DFT results

Au (space group Fm-3m), jump of one solute In atom into a neighboring Au vacancy, 2.92 Å jump with fractional vector 0, 0.5, 0.5 by PBEsol + a wind-force scattering model (remark: the same calculation in r2SCAN missed its lab check) -> electromigration wind-force coefficient K, Z*_wind × ρ, with j parallel to the jump vector (negative = force in the direction of electron flow) -114 micro-ohm cm
InGaZnO4 (amorphous, quench rate = 270 K/ps), O atom (bonded to 1 In and 3 Ga; 3.80 Å from the defect) at interstitial H (charge +1; as a hydroxyl; nearest metals Ga at 2.3 Å, Ga at 2.5 Å, In at 3.2 Å, Ga at 3.4 Å and In at 3.5 Å) by DFT-r2SCAN (remark: such values missed their lab check; a learned potential made the glass; includes a lasting rearrangement of the glass) -> ¹⁷O QCC (C_Q) -3.31 MHz, asymmetry ηQ of the quadrupole coupling tensor 0.83
BCl3 on the (211) surface of rhodium by rev-vdW-DF2 (remark: this method missed its lab check on binding energies) -> ΔG_ads (harmonic approximation, 200 °C, 10 Pa) -0.57 eV, ΔG_ads (harmonic approximation, 300 °C, 10 Pa) -0.33 eV, ΔG_ads (harmonic approximation, 400 °C, 10 Pa) -0.09 eV
solid Ni(C12H28NP2STe)2 (C12H28NP2STe has SMILES CC(C)P(=S)(N=P([Te-])(C(C)C)C(C)C)C(C)C), crystal of discrete molecules packed in P-1, 1 f.u. in the primitive cell by rev-vdW-DF2 (remark: this method missed its lab check on differences between like compounds; melting and decomposition are ignored; this method overstates metal-organics' vapor pressures, on average over tenfold; this functional's sublimation energies depend on the pseudopotentials) -> common logarithm of the equilibrium vapor pressure in Pa at 25 °C -18.3, common logarithm of the equilibrium vapor pressure in Pa at 300 °C 0.5, common logarithm of the equilibrium vapor pressure in Pa at 350 °C 2.1, common logarithm of the equilibrium vapor pressure in Pa at 400 °C 3.5, subl. temp. (VP = 1 mmHg) 623 K
CH3CCHCCH2 adsorbate on the Co/Si-terminated CoSi2(110) facet by rev-vdW-DF2 (remark: this method missed its lab check) -> formation energy w.r.t. CH4(g) + H2(g) 4.00 eV
pristine Cu(111), reaction HfCp2Cl2 → Hf(C5H5)2Cl* + Cl* (HfCp2Cl2 = dichlorobis(cyclopentadienyl)hafnium) at a full inhibitor layer of butanethiol (bound by BuSH → C4H9S* + ½ H2; 6.1 per nm²), less one molecule per cell,, surface cell area 1.48 nm² by r2SCAN+rVV10 (remark: a surface atom is drawn up, over an unknown barrier; an unconfirmed saddle; its electronic state is in doubt; the inhibitors move aside, over an unknown barrier) -> Bader charge on the reacting Cu atom in the transition state 0.47 e, Bader charge on the reacting Hf atom in the transition state 1.94 e, Bader charge on the reacting Cl atom in the transition state -0.71 e
gas-phase dissociative electron attachment e⁻ + Hf(vinyl)(OMe)3 → Hf(vinyl)(OMe)2 + OCH3⁻ by PBE0-D3(BJ)//ωB97X-D3(BJ) (remark: not checked against measurements) -> thermodynamic threshold (T = 0 K) 3.68 eV
amorphous SiO2 surface with 4.1 OH groups per nm², band of the symmetric C-H stretch of CH3 bonded to N (2 modes per cell) at the reacting site after the step O-H* + SiMe3(NMe2) → O-SiMe2(NMe2)* + CH4, 1.5 nm² surface cell by r2SCAN+rVV10 (remark: one small patch, and a learned potential made the glass; noisy force constants; the product may have lower forms) -> k∥ (Cartesian, interatomic, along the bond) 28.7 eV/Å²